Calculated properties

crystal & symmetry & system & theory & remark & result \\
\hline
ordered Ta$_{0.5}$Nb$_{0.5}$Co$_2$ & P$\bar{3}$m1 & - & DFT (LDA) & - & N(E) within ~0.4 eV of E$_F$ 1.577 states/eV per atom; degree of spin polarisation around E$_F$ -5.37 %; highest spin moment of any atom 0.472 Bohr magnetons \\
La4CoBi2 & P21/m & - & BEEF-vdW & - & N(E) within ~0.4 eV of E$_F$ 0.955 states/eV per atom; relative energy E$_{rel}$ (reference: I4/mmm structure) 49.52 meV atom⁻¹ \\
TaNb$_2$Co$_8$Al & R3m & - & DFT (LDA) & - & N(E) within ~0.4 eV of E$_F$ 1.327 states/eV per atom; highest spin moment of any atom 0.000 Bohr magnetons \\
ZrMoSi2C4 & P3m1 & P3m1 order with 20% unlike pairs & DFT-PBEsol & doubtful: the average over energy may be far from the value at the Fermi level itself, and can even change the other way & N(E) within ~0.4 eV of E$_F$ 0.351 states/eV per atom \\
SrPb2 & P21/m & - & DFT-PBEsol & - & N(E) within ~0.4 eV of E$_F$ 0.207 states/eV per atom \\
Sr$_2$YScAu$_4$Zn$_4$ & C2/m & - & vdW-DF3-opt1 & - & N(E) within ~0.4 eV of E$_F$ 0.682 states/eV per atom \\
GaBi$_5$ & C2/c & P = 6 GPa & DFT (LDA) & - & N(E) within ~0.4 eV of E$_F$ 0.525 states/eV per atom \\
ordered Mg$_{0.5}$Cd$_{0.5}$Zn$_2$Rh$_4$Si & I4/mmm & +3% shear, axes [001] and [100] & DFT-r2SCAN & - & N(E) within ~0.4 eV of E$_F$ 0.314 states/eV per atom; E(ε) − E(0) 3.976 meV atom⁻¹; τ 3.105 GPa \\
CoAl6Ge2 & P-62m & P-62m order with 50% unlike pairs & DFT-r2SCAN & - & N(E) within ~0.4 eV of E$_F$ 0.228 states/eV per atom \\
Y2BiTe & Fd-3m & - & WC & - & N(E) within ~0.4 eV of E$_F$ 0.429 states/eV per atom \\
CoPtZnO$_4$ & Imma & - & BEEF-vdW & - & N(E) within ~0.4 eV of E$_F$ 0.474 states/eV per atom; degree of spin polarisation around E$_F$ -57.77 %; highest spin moment of any atom 2.535 Bohr magnetons \\
TaW$_2$Mo$_3$Co$_7$ & R3m & - & v2-sregTM & - & N(E) within ~0.4 eV of E$_F$ 1.186 states/eV per atom; degree of spin polarisation around E$_F$ -10.93 %; highest spin moment of any atom 1.347 Bohr magnetons \\
TaRh$_2$ & I4$_1$/amd & - & OFR2 & - & N(E) within ~0.4 eV of E$_F$ 0.576 states/eV per atom \\
NbMo3S7Se & P3m1 & - & SOGGA & - & N(E) within ~0.4 eV of E$_F$ 0.206 states/eV per atom \\
Mn$_2$Ga$_2$S$_5$ & P$\bar{3}$m1 & without spin polarization & vdW-DF-C09 & - & N(E) within ~0.4 eV of E$_F$ 0.590 states/eV per atom \\
C14H18Ag2Cl4As2 & C2/m & - & optB88-vdW & - & N(E) within ~0.4 eV of E$_F$ 0.097 states/eV per atom \\
LaAu$_7$O$_{12}$ & Im$\bar{3}$ & - & mBEEF & - & N(E) within ~0.4 eV of E$_F$ 0.272 states/eV per atom \\
TaCo$_6$Ti$_5$ & Cmmm & P = 10 GPa & DFT-PBEsol & - & N(E) within ~0.4 eV of E$_F$ 1.230 states/eV per atom; degree of spin polarisation around E$_F$ 2.56 %; highest spin moment of any atom 0.463 Bohr magnetons \\
NbW2MoS8 & P3m1 & -2.4% uniaxial strain along [1-100] & DFT-r2SCAN & - & N(E) within ~0.4 eV of E$_F$ 0.194 states/eV per atom \\
Sc$_3$SnO$_2$ & P6$_3$/mmc & at the lattice parameters of Sc$_3$SnN$_2$ & DFT (LDA) & - & N(E) within ~0.4 eV of E$_F$ 0.502 states/eV per atom \\
Ge$_3$Bi$_2$Te$_6$ & R3m & ε_[11$\bar{2}$0] = +0.75%, uniaxial & rev-vdW-DF2 & - & N(E) within ~0.4 eV of E$_F$ 0.225 states/eV per atom \\
Mo2As2P & Imm2 & Imm2 order with 30% unlike pairs & MVS & - & N(E) within ~0.4 eV of E$_F$ 0.243 states/eV per atom \\
Ta$_3$Si & I$\bar{4}$ & - & DFT-PBEsol & - & N(E) within ~0.4 eV of E$_F$ 0.666 states/eV per atom \\
SrIr$_2$In$_9$ & P6/mmm & - & TM & - & N(E) within ~0.4 eV of E$_F$ 0.293 states/eV per atom \\